First-principles data

gaseous HfHCl, name: chlorohydridohafnium by binary-encounter-Bethe (BEB) theory on Hartree-Fock orbitals with an ωB97M-V threshold (remark: not checked against measurements; Hartree-Fock's electronic state may differ from DFT's; spin-contaminated) → total ionization cross section at an incident electron energy of 8 eV 0.0964 Å², total ionization cross section at an incident electron energy of 10 eV 0.732 Å², total ionization cross section at an incident electron energy of 12 eV 1.35 Å², total ionization cross section at an incident electron energy of 15 eV 2.81 Å², total ionization cross section at an incident electron energy of 20 eV 5.08 Å², total ionization cross section at an incident electron energy of 30 eV 7.48 Å²
gaseous RhCp(CO)(CNMe), name: carbonyl(cyclopentadienyl)(methyl isocyanide)rhodium by binary-encounter-Bethe (BEB) theory on Hartree-Fock orbitals with an ωB97M-V threshold (remark: not checked against measurements; Hartree-Fock's electronic state may differ from DFT's) → total ionization cross section at an incident electron energy of 8 eV 0.361 Å², total ionization cross section at an incident electron energy of 10 eV 1.09 Å², total ionization cross section at an incident electron energy of 12 eV 2.30 Å², total ionization cross section at an incident electron energy of 15 eV 4.45 Å², total ionization cross section at an incident electron energy of 20 eV 9.08 Å², total ionization cross section at an incident electron energy of 30 eV 16.7 Å²
gaseous GeH2(NMe3), name: dihydrido(trimethylamine)germanium by binary-encounter-Bethe (BEB) theory on Hartree-Fock orbitals with an ωB97M-V threshold (remark: not checked against measurements) → total ionization cross section at an incident electron energy of 8 eV 0.181 Å², total ionization cross section at an incident electron energy of 10 eV 1.04 Å², total ionization cross section at an incident electron energy of 12 eV 1.99 Å², total ionization cross section at an incident electron energy of 15 eV 3.55 Å², total ionization cross section at an incident electron energy of 20 eV 6.68 Å², total ionization cross section at an incident electron energy of 30 eV 11.3 Å²
gaseous BMe(OtBu), name: (tert-butoxo)(methyl)boron by binary-encounter-Bethe (BEB) theory on Hartree-Fock orbitals with an ωB97M-V threshold (remark: not checked against measurements) → total ionization cross section at an incident electron energy of 8 eV 0.198 Å², total ionization cross section at an incident electron energy of 10 eV 0.524 Å², total ionization cross section at an incident electron energy of 12 eV 0.794 Å², total ionization cross section at an incident electron energy of 15 eV 1.70 Å², total ionization cross section at an incident electron energy of 20 eV 5.18 Å², total ionization cross section at an incident electron energy of 30 eV 10.6 Å²
gaseous Ru(Me-amd)2, name: bis(N,N'-dimethylacetamidinato)ruthenium by binary-encounter-Bethe (BEB) theory on Hartree-Fock orbitals with an ωB97M-V threshold (remark: not checked against measurements; Hartree-Fock's electronic state may differ from DFT's) → total ionization cross section at an incident electron energy of 8 eV 0.440 Å², total ionization cross section at an incident electron energy of 10 eV 1.40 Å², total ionization cross section at an incident electron energy of 12 eV 2.79 Å², total ionization cross section at an incident electron energy of 15 eV 5.65 Å², total ionization cross section at an incident electron energy of 20 eV 12.5 Å², total ionization cross section at an incident electron energy of 30 eV 23.0 Å²
gaseous Mo(O)EtCl, name: chloro(ethyl)oxomolybdenum by binary-encounter-Bethe (BEB) theory on Hartree-Fock orbitals with an ωB97M-V threshold (remark: not checked against measurements; Hartree-Fock's electronic state may differ from DFT's; a ground state's spin is unsure) → total ionization cross section at an incident electron energy of 8 eV 0.0419 Å², total ionization cross section at an incident electron energy of 10 eV 0.420 Å², total ionization cross section at an incident electron energy of 12 eV 0.880 Å², total ionization cross section at an incident electron energy of 15 eV 2.18 Å², total ionization cross section at an incident electron energy of 20 eV 5.25 Å², total ionization cross section at an incident electron energy of 30 eV 9.68 Å²
gaseous Ta(OH)3, name: trihydroxotantalum by binary-encounter-Bethe (BEB) theory on Hartree-Fock orbitals with an ωB97M-V threshold (remark: not checked against measurements; Hartree-Fock's electronic state may differ from DFT's) → total ionization cross section at an incident electron energy of 8 eV 0.644 Å², total ionization cross section at an incident electron energy of 10 eV 1.42 Å², total ionization cross section at an incident electron energy of 12 eV 2.03 Å², total ionization cross section at an incident electron energy of 15 eV 2.89 Å², total ionization cross section at an incident electron energy of 20 eV 4.82 Å², total ionization cross section at an incident electron energy of 30 eV 7.64 Å²
gaseous GeH2(py), name: dihydrido(pyridine)germanium by binary-encounter-Bethe (BEB) theory on Hartree-Fock orbitals with an ωB97M-V threshold (remark: not checked against measurements) → total ionization cross section at an incident electron energy of 8 eV 0.222 Å², total ionization cross section at an incident electron energy of 10 eV 1.11 Å², total ionization cross section at an incident electron energy of 12 eV 2.36 Å², total ionization cross section at an incident electron energy of 15 eV 4.42 Å², total ionization cross section at an incident electron energy of 20 eV 7.69 Å², total ionization cross section at an incident electron energy of 30 eV 12.5 Å²
gaseous Ni(CO)3(CNMe), name: tricarbonyl(methyl isocyanide)nickel by binary-encounter-Bethe (BEB) theory on Hartree-Fock orbitals with an ωB97M-V threshold (remark: not checked against measurements; its ionization threshold is unsure; Hartree-Fock's electronic state may differ from DFT's) → total ionization cross section at an incident electron energy of 8 eV 0.0403 Å², total ionization cross section at an incident electron energy of 10 eV 0.227 Å², total ionization cross section at an incident electron energy of 12 eV 0.560 Å², total ionization cross section at an incident electron energy of 15 eV 1.25 Å², total ionization cross section at an incident electron energy of 20 eV 3.47 Å², total ionization cross section at an incident electron energy of 30 eV 8.51 Å²
gaseous MnCp, name: (cyclopentadienyl)manganese by binary-encounter-Bethe (BEB) theory on Hartree-Fock orbitals with an ωB97M-V threshold (remark: not checked against measurements; Hartree-Fock's electronic state may differ from DFT's) → total ionization cross section at an incident electron energy of 8 eV 0.348 Å², total ionization cross section at an incident electron energy of 10 eV 1.37 Å², total ionization cross section at an incident electron energy of 12 eV 2.53 Å², total ionization cross section at an incident electron energy of 15 eV 3.97 Å², total ionization cross section at an incident electron energy of 20 eV 6.74 Å², total ionization cross section at an incident electron energy of 30 eV 10.7 Å²
gaseous HfCl(NH2), name: amidochlorohafnium by binary-encounter-Bethe (BEB) theory on Hartree-Fock orbitals with an ωB97M-V threshold (remark: not checked against measurements; Hartree-Fock's electronic state may differ from DFT's; the spin-orbit correction may lower a closed shell slightly too much) → total ionization cross section at an incident electron energy of 8 eV 0.242 Å², total ionization cross section at an incident electron energy of 10 eV 1.04 Å², total ionization cross section at an incident electron energy of 12 eV 1.76 Å², total ionization cross section at an incident electron energy of 15 eV 3.31 Å², total ionization cross section at an incident electron energy of 20 eV 5.79 Å², total ionization cross section at an incident electron energy of 30 eV 8.67 Å²
gaseous W(NtBu)(NMe2), name: (tert-butylimido)(dimethylamido)tungsten by binary-encounter-Bethe (BEB) theory on Hartree-Fock orbitals with an ωB97M-V threshold (remark: not checked against measurements; its ionization threshold is unsure; Hartree-Fock's electronic state may differ from DFT's; a ground state's spin is unsure) → total ionization cross section at an incident electron energy of 8 eV 0.137 Å², total ionization cross section at an incident electron energy of 10 eV 0.628 Å², total ionization cross section at an incident electron energy of 12 eV 1.74 Å², total ionization cross section at an incident electron energy of 15 eV 4.07 Å², total ionization cross section at an incident electron energy of 20 eV 9.50 Å², total ionization cross section at an incident electron energy of 30 eV 17.4 Å²
gaseous Cu(dmap)2, name: bis(1-dimethylamino-2-propoxo)copper by binary-encounter-Bethe (BEB) theory on Hartree-Fock orbitals with an ωB97M-V threshold (remark: not checked against measurements; its ionization threshold is unsure; Hartree-Fock's electronic state may differ from DFT's) → total ionization cross section at an incident electron energy of 8 eV 0.0575 Å², total ionization cross section at an incident electron energy of 10 eV 0.222 Å², total ionization cross section at an incident electron energy of 12 eV 0.991 Å², total ionization cross section at an incident electron energy of 15 eV 3.32 Å², total ionization cross section at an incident electron energy of 20 eV 10.0 Å², total ionization cross section at an incident electron energy of 30 eV 20.8 Å²
gaseous Ru(CO)3(CNMe), name: tricarbonyl(methyl isocyanide)ruthenium by binary-encounter-Bethe (BEB) theory on Hartree-Fock orbitals with an ωB97M-V threshold (remark: not checked against measurements; Hartree-Fock's electronic state may differ from DFT's) → total ionization cross section at an incident electron energy of 8 eV 0.116 Å², total ionization cross section at an incident electron energy of 10 eV 0.703 Å², total ionization cross section at an incident electron energy of 12 eV 1.62 Å², total ionization cross section at an incident electron energy of 15 eV 2.97 Å², total ionization cross section at an incident electron energy of 20 eV 6.08 Å², total ionization cross section at an incident electron energy of 30 eV 12.0 Å²
gaseous InH(OMe), name: hydrido(methoxo)indium by binary-encounter-Bethe (BEB) theory on Hartree-Fock orbitals with an ωB97M-V threshold (remark: not checked against measurements) → total ionization cross section at an incident electron energy of 8 eV 0.00613 Å², total ionization cross section at an incident electron energy of 10 eV 0.296 Å², total ionization cross section at an incident electron energy of 12 eV 0.687 Å², total ionization cross section at an incident electron energy of 15 eV 1.64 Å², total ionization cross section at an incident electron energy of 20 eV 3.43 Å², total ionization cross section at an incident electron energy of 30 eV 5.93 Å²
gaseous Ti(NH2)2, name: diamidotitanium by binary-encounter-Bethe (BEB) theory on Hartree-Fock orbitals with an ωB97M-V threshold (remark: not checked against measurements; Hartree-Fock's electronic state may differ from DFT's) → total ionization cross section at an incident electron energy of 8 eV 0.243 Å², total ionization cross section at an incident electron energy of 10 eV 0.552 Å², total ionization cross section at an incident electron energy of 12 eV 1.25 Å², total ionization cross section at an incident electron energy of 15 eV 2.39 Å², total ionization cross section at an incident electron energy of 20 eV 4.38 Å², total ionization cross section at an incident electron energy of 30 eV 6.96 Å²
gaseous Cr(acac)2, name: bis(acetylacetonato)chromium by binary-encounter-Bethe (BEB) theory on Hartree-Fock orbitals with an ωB97M-V threshold (remark: not checked against measurements; Hartree-Fock's electronic state may differ from DFT's) → total ionization cross section at an incident electron energy of 8 eV 0.0501 Å², total ionization cross section at an incident electron energy of 10 eV 0.488 Å², total ionization cross section at an incident electron energy of 12 eV 1.25 Å², total ionization cross section at an incident electron energy of 15 eV 3.16 Å², total ionization cross section at an incident electron energy of 20 eV 8.88 Å², total ionization cross section at an incident electron energy of 30 eV 18.5 Å²
gaseous Co(CO)3, name: tricarbonylcobalt by binary-encounter-Bethe (BEB) theory on Hartree-Fock orbitals with an ωB97M-V threshold (remark: not checked against measurements; Hartree-Fock's electronic state may differ from DFT's) → total ionization cross section at an incident electron energy of 8 eV 0.0508 Å², total ionization cross section at an incident electron energy of 10 eV 0.394 Å², total ionization cross section at an incident electron energy of 12 eV 0.710 Å², total ionization cross section at an incident electron energy of 15 eV 1.14 Å², total ionization cross section at an incident electron energy of 20 eV 2.36 Å², total ionization cross section at an incident electron energy of 30 eV 5.42 Å²
gaseous Ni(dmap), name: (1-dimethylamino-2-propoxo)nickel by binary-encounter-Bethe (BEB) theory on Hartree-Fock orbitals with an ωB97M-V threshold (remark: not checked against measurements; Hartree-Fock's electronic state may differ from DFT's) → total ionization cross section at an incident electron energy of 8 eV 0.377 Å², total ionization cross section at an incident electron energy of 10 eV 0.872 Å², total ionization cross section at an incident electron energy of 12 eV 1.50 Å², total ionization cross section at an incident electron energy of 15 eV 2.81 Å², total ionization cross section at an incident electron energy of 20 eV 6.13 Å², total ionization cross section at an incident electron energy of 30 eV 11.6 Å²
gaseous InMe(dmp), name: (3-dimethylaminopropyl)(methyl)indium by binary-encounter-Bethe (BEB) theory on Hartree-Fock orbitals with an ωB97M-V threshold (remark: not checked against measurements) → total ionization cross section at an incident electron energy of 8 eV 0.652 Å², total ionization cross section at an incident electron energy of 10 eV 1.38 Å², total ionization cross section at an incident electron energy of 12 eV 2.30 Å², total ionization cross section at an incident electron energy of 15 eV 4.24 Å², total ionization cross section at an incident electron energy of 20 eV 8.78 Å², total ionization cross section at an incident electron energy of 30 eV 15.6 Å²
gaseous GeH(NH2)2, name: diamidohydridogermanium by binary-encounter-Bethe (BEB) theory on Hartree-Fock orbitals with an ωB97M-V threshold (remark: not checked against measurements) → total ionization cross section at an incident electron energy of 8 eV 0.0934 Å², total ionization cross section at an incident electron energy of 10 eV 0.417 Å², total ionization cross section at an incident electron energy of 12 eV 0.833 Å², total ionization cross section at an incident electron energy of 15 eV 1.85 Å², total ionization cross section at an incident electron energy of 20 eV 3.72 Å², total ionization cross section at an incident electron energy of 30 eV 6.46 Å²
gaseous Rh(Me-amd), name: (N,N'-dimethylacetamidinato)rhodium by binary-encounter-Bethe (BEB) theory on Hartree-Fock orbitals with an ωB97M-V threshold (remark: not checked against measurements; Hartree-Fock's electronic state may differ from DFT's; a ground state's spin is unsure) → total ionization cross section at an incident electron energy of 8 eV 0.210 Å², total ionization cross section at an incident electron energy of 10 eV 0.964 Å², total ionization cross section at an incident electron energy of 12 eV 2.11 Å², total ionization cross section at an incident electron energy of 15 eV 4.19 Å², total ionization cross section at an incident electron energy of 20 eV 8.48 Å², total ionization cross section at an incident electron energy of 30 eV 14.7 Å²
gaseous B(OH2), name: aquaboron by binary-encounter-Bethe (BEB) theory on Hartree-Fock orbitals with an ωB97M-V threshold (remark: not checked against measurements) → total ionization cross section at an incident electron energy of 8 eV 0.435 Å², total ionization cross section at an incident electron energy of 10 eV 0.986 Å², total ionization cross section at an incident electron energy of 12 eV 1.58 Å², total ionization cross section at an incident electron energy of 15 eV 2.35 Å², total ionization cross section at an incident electron energy of 20 eV 3.26 Å², total ionization cross section at an incident electron energy of 30 eV 4.50 Å²
gaseous Cu(CO)3, name: tricarbonylcopper by binary-encounter-Bethe (BEB) theory on Hartree-Fock orbitals with an ωB97M-V threshold (remark: not checked against measurements; Hartree-Fock's electronic state may differ from DFT's) → total ionization cross section at an incident electron energy of 8 eV 0.471 Å², total ionization cross section at an incident electron energy of 10 eV 0.892 Å², total ionization cross section at an incident electron energy of 12 eV 1.22 Å², total ionization cross section at an incident electron energy of 15 eV 1.65 Å², total ionization cross section at an incident electron energy of 20 eV 2.80 Å², total ionization cross section at an incident electron energy of 30 eV 5.72 Å²